First-principles data

Calculations on CsCoCl3·2H2O [Pcca] with HSE06 yield a calculated Eg (direct) of 4.69 eV. With r²SCAN+rVV10, we obtain for the aluminum tin telluride Al4SnTe7 [Pmn2_1] a tellurium 5p occupation number per atom of 4.4 and an occupied Te 5p band center relative to the valence band maximum of -2.35 eV. With r2SCAN, we obtain for the yttrium nickel rhodium silicide Y3Ni2Rh2Si4 [Immm] a principal component of the electric field gradient at the nickel site of 4.32 ×10²¹ V/m², a ηQ(Ni) of 0.92, a Ni quadrupolar coupling magnitude of 16.9 MHz, a highest Ni NQR frequency of 9.58 MHz, a principal component of the electric field gradient at the rhodium site of 4.77 ×10²¹ V/m² and a ηQ(Rh) of 0.06. With r2SCAN, we obtain for the La-Co-Pd compound La8Co3Pd2 [C2/m] a principal component of the electric field gradient at the palladium site of -3.84 ×10²¹ V/m², a ηQ(Pd) of 0.87, a Pd quadrupolar coupling magnitude of 61.3 MHz and a highest Pd NQR frequency of 16.6 MHz. Calculations on SrZn2GaAl [Imm2] with r2SCAN yield an optical reflectivity R at 450 nm of 57 %, an optical reflectivity R at 550 nm of 56 %, an optical reflectivity R at 633 nm of 48 % and an optical reflectivity R at 650 nm of 46 %. Calculations on the Mg-In compound MgIn [C2/m] with r2SCAN yield a ρλ figure of merit along the worst transport axis of 11.5 ×10⁻¹⁶ Ω m². Calculations on the rubidium neptunium tin selenide Rb3Np3SnSe8 [P2/m] with r²SCAN+rVV10 yield a DOS at EF with SOC of 0.28 per eV per atom. With HSE06, we obtain for MnV2(PO4)3 [C2/c] a calculated band-gap energy of 0.00 eV.